compound; space group; case; theory; remark; result
Na3AsSe3; P213; -; DFT-r2SCAN; -; "ρ_calc 3.59 g/cc; E_hull (compound itself excluded from the hull) -39 meV atom⁻¹; cohesive energy per atom 2.91 eV/atom"
Sr6YAlB6O18; R-3, No. 148; -; DFT-HSE06; -; "calculated minimum direct band gap 6.85 eV; calculated E_g (with SOC) 6.82 eV"
Cu2Ta; P6/mmm, No. 191; -; DFT-r2SCAN; -; calculated band gap 0.0 eV
Mn2SrF6; P-31m, No. 162; -; r2SCAN+U+rVV10; -; K_0 68 GPa
Sc3AsTe2; R-3m; (01-12) surface; DFT-r2SCAN; on (01−12), O next to Sc, H to As and Sc; "H2O dissociation barrier relative to the adsorbed molecule at the r2SCAN level 0.86 eV; r2SCAN transition-state energy for H2O dissociation -0.07 eV"
Mo7TeBr16Cl8; Cm; -; r2SCAN+U+rVV10; the magnetic order is undecided; net magnetization 0.1 Bohr magnetons per atom
In3Se2S2; C2/m; -; r2SCAN+rVV10; -; E_form -0.7 eV/atom
MnNbB3; Cmcm, No. 63; -; DFT-PBEsol; -; "ρ_calc 6.85 g/cc; E_hull (compound itself excluded from the hull) -3 meV atom⁻¹; electronic DOS g(E_F) 0.24 per eV per atom"
Bi3SbO7 (110) surface; P-1, No. 2; -; band alignment (HSE06, as a correction to r2SCAN+rVV10); -; "band-edge margin for hydrogen production at pH 7 with the HSE06 hybrid functional 2.48 eV; VBM offset below the O₂/H₂O redox level at pH 7 (HSE06) -0.12 eV; HSE06 limiting driving force for water splitting at pH 7 on the most stable surface -0.12 eV"
Al2Mg2EuN4; Cm, No. 8; -; r2SCAN+rVV10; the magnetic order is undecided; "highest magnetic moment on any atom 6.73 μ_B; μ_0M_s 0.75 T; absolute spin polarisation at the Fermi level 100 %; energy gain of the FM state over the most stable alternative spin configuration 4 meV per magnetic atom"
Hf2CSe; P63/mmc; -; DFT-r2SCAN; -; K_0 168 GPa
RhSc3O6; Ia-3, No. 206; neutral O vacancy; DFT-r2SCAN; -; net magnetic moment of the vacancy supercell relative to the pristine supercell 0.00 μ_B
In2Ag7Mg3; I4/mmm, No. 139; -; DFT-r2SCAN; -; net magnetization 0.0 Bohr magnetons per atom
ReTi2B2 (211) surface; P4/mbm, No. 127; -; DFT-r2SCAN; -; E_surf 3.5 J/m2
PdZrSb (210) surface; Pnma, No. 62; -; the study of a molecule's splitting in DFT (RPBE, on a path from the gas that only a learned potential relaxed); on (210); RPBE activation energy for O2 dissociation from the gas phase 0.00 eV
Al2GeSe; I-42d, No. 122; -; DFT-r2SCAN; -; calculated minimum direct band gap 1.73 eV